When the etch step (*Si)2(*SiH)SiH + H2O2(g) → (*Si)(*SiH)SiH(OH) + *Si(OH) (H2O2 breaking the Si-Si back bond; biaxially strained by +2%) on H/Si(100)-(2×1) with H-Si-Si-H dimers (1.23 nm² surface cell) is calculated with r²SCAN+rVV10 (remark: its k-points omit Γ, so the gap may be too wide), the highest occupied level of the slab relative to the vacuum level before reaction is -5.44 eV, the E_LUMO (slab, before reaction, vs. vacuum) is -3.79 eV, the highest occupied energy level of the slab relative to vacuum after the reaction step and removal of any gaseous product is -5.21 eV and the vacuum-referenced energy of the slab's lowest unoccupied state after reaction and desorption of any volatile product is -3.41 eV. We ran r²SCAN+rVV10 on the reaction O-H* + ZnEt2 → O-ZnEt* + C2H6 (first ligand exchange) on 4H-SiC(0001) with one OH group on each top-layer Si (0.98 nm² supercell) (remark: on the hexagonally stacked one of this polytype's two terraces) and found that its highest occupied level of the slab relative to the vacuum level after the reaction and removal of any gaseous product is -6.01 eV, its E_LUMO − E_vac of the slab after reaction, with any gaseous byproduct removed is -3.24 eV and its outward dipole of the supercell after the reaction and removal of any gaseous by-product, minus that of the pre-reaction surface is -0.11 e Å. When the etch step *Ge + *OH + HCl(g) → *Ge-Cl + H2O(g) (HCl turning OH into H2O; once the site has reacted with 1 HCl) on pristine rutile GeO2(110) (1.07 nm² surface cell) is calculated with r²SCAN+rVV10 (remark: sensitive to the slab's thickness), the highest occupied level of the slab relative to the vacuum level before reaction is -8.17 eV, the E_LUMO (slab, before reaction, vs. vacuum) is -5.86 eV and the dipole change Δμ per cell along the outward surface normal (TS minus starting surface) is 0.07 e Å. When the reaction SiH2(NHtBu)2 → SiH2(NHtBu)* + NHtBu* (dissociative adsorption) on bare α-Al2O3(0001) (1.37 nm² supercell) is calculated with r²SCAN+rVV10, the highest occupied level of the slab relative to the vacuum level before the reaction is -6.70 eV and the pre-reaction slab LUMO (vs. vacuum) is -1.34 eV.